Calculated properties

Within r2SCAN+rVV10 on rev-vdW-DF2 geometries, an ordered monolayer of the phosphonic acid C18H39O3P (R-PO(OH)2 → RPO3H* + H*, R = octadecyl, H* on a surface anion) on bare tetragonal SrTiO3(001), TiO2-ended (packing density 3.3 molecules/nm², 1 per supercell) (remark: this kind of calculation missed its lab check; such changes were mostly too negative) is found to have a surface-dipole contribution to the work function change on coating (vacuum-level step, no band bending) of -0.82 eV. Within RPBE//r2SCAN+rVV10, the etch step F2(g) → F (on a further Ge) + F (on the site's own Ge), with none of the surface's bonds parted, though Ge-Ge is stretched to 3.0 Å (the first reaction of F2 near the Ge-Ge back bond of (*Ge)2GeF2; once the site has reacted with 1 HF) on (2×1)-reconstructed Ge(100) surface with each dimer atom capped by a single H (cell area 1.28 nm²) (remark: not checked against measurements) is found to have a product energy relative to the separated reactants of -4.09 eV. the aqueous oxidation of the Si-H bond of Si(OH)-H on an edge of a ten-atom cage cut from silicon and capped with H, as on a (100) face (a cluster model of silicon) by ClO⁻ (3 further explicit waters, etchant at 1 mol/L, multistep oxidation) was studied in ωB97M-V/C-PCM//B3LYP-D4 (remark: this method missed its lab check), where its Gibbs free energy of the reactant complex relative to the separated reactants at 25 °C equals 17.9 kJ/mol, its Gibbs free energy of the first transition state (Si-O bond formation) relative to the separated reactants at 25 °C equals 27.6 kJ/mol, its ΔG of the adduct intermediate with respect to the separate reactants at 25 °C equals 16.9 kJ/mol, its G(TS2) − G(separated reactants), H–O forming, Si–H breaking, O–Cl breaking, 25 °C equals 66.5 kJ/mol and its G(product complex) − G(separated reactants) at 25 °C equals -411.2 kJ/mol. Within DFT-r2SCAN, the C(i) defect in trigonal divanadium nitride (V2N) (space group P-31m) (another low-energy site, C takes the site of one N and kicks it out, C with 6 V neighbors and 0.02 Å from the nearest ideal N site, host N off-lattice) (remark: rough, from a coarse k-mesh) is found to have a relaxation volume ΔV_rel of 5.2 Å³. Within r2SCAN+rVV10, a C atom (in C4H10Ga; bonded to 2 H, C and Ga; one of 2 alike) of reacted GaEt3 (split into C4H10Ga (on As) and C2H5 (on Ga)) on pristine GaAs(110) (θ = 0.74 nm⁻²) (remark: other products may be lower) is found to have a smallest bonded C–H distance of 1.09 angstrom, a maximum bond distance r_max(C–H) of 1.10 angstrom, a bond distance R(C–C) of 1.52 angstrom, a carbon–gallium bond length of 1.98 angstrom and a Δz above the uppermost heavy atom of the adsorbate-free surface of 2.9 angstrom. oxygen vacancy near the a-Al2O3/a-SiO2 interface (at a depth of 2.6 Å in amorphous Al2O3 from interface 1) was studied in HISS (remark: one site in one model; a metastable level in HSE06; includes a wider rearrangement of the stack; the same calculation in HSE06 missed its lab check), where its thermodynamic transition level ε(-1/-2) relative to the valence band maximum of amorphous Al2O3 equals 5.38 eV. Within r2SCAN with HSE06 band edges, Sb on Mg's site in MgZn3Se4 (space group P-43m) (an ordered alloy) (remark: such peaks were too low in GaN) is found to have an emission peak energy for radiative hole capture in charge state 0 of 1.29 eV. Within rev-vdW-DF2//r2SCAN+rVV10, the reaction O(surface) + F2(g) → 2 F(surface) + 1/2 O2(g) on rearranged form of bare monoclinic ZrO2(001), after replacing 11.2 O per nm² by 2 F each (1.07 nm² cell) (remark: not checked against measurements; a rebuilt layer, which a real surface needn't reach) is found to have an average ΔE of reaction over the coverage range from zero to the present coverage of -4.72 eV.